Computed values

1. MgIn₂SnN₄ in I-42m: HSE12s mean atomic volume 14 Å3/atom